O vacancy near the interface of SiO2 on the polar faces of 4H-SiC, 5.2 Å into the amorphous SiO2 from interface 1, the Si face, (0001), of 4H-SiC against SiO2, total charge 0, reaction: Si-Si + a free H atom → Si• + H-Si, or a bridge of H
functional: r2SCAN
remark: one path at one site in one model; the start is hardly a minimum; the climb out of an intermediate well exceeds this barrier; more than one step, with one saddle converged; not checked against measurements
Ea (forward): 0.02 eV